Calculated properties

When the aqueous reaction between the HF₂⁻ anion and SiH(SiH₃)₂-H (a cluster analogue of silicon) that breaks the Si–H bond (1 further explicit water, etchant at 1 mol/L, associative path) is calculated with DLPNO-CCSD(T)/CBS//B3LYP-D4 plus ωB97M-V/SMD solvation (remark: this method missed its lab check; the change with temperature is unreliable; B3LYP-D4 and ωB97M-V disagree, so the saddle may be misplaced; with so few waters the separated reactants lie too high, so the etchant seems too reactive), the log10 of the reaction rate per bond in 1/s from the Eyring equation at 80 °C with 1 M etchant is -1.3.